Simulation summary

RbCH4 (Pnma) was studied in r²SCAN+rVV10, where its volume equals 24 Å³ per atom. Within r2SCAN, Au2 Cu3 Pt1 (Cmmm) is found to have an interband ε2 (0.5 eV) of 33, an interband ε2 (0.75 eV) of 25, an interband ε2 (1 eV) of 28, an interband ε2 (1.25 eV) of 25, an interband ε2 (1.5 eV) of 22 and an interband ε2 (2 eV) of 15. Nb1 O8 Se2 Y1 (Cmce) was studied in r2SCAN, where its hole mass (along b) equals 1.2 m_e and its hole mass (along a) equals 1.7 m_e. Within r2SCAN, B2 Na3 O6 Y1 (P2_1/c) is found to have a gap slope with pressure of 116 meV/GPa, a calculated gap slope with log volume of -7.08 eV, a calculated least direct gap slope with log volume of -7.08 eV and a hydrostatic bulk modulus of 60.9 GPa.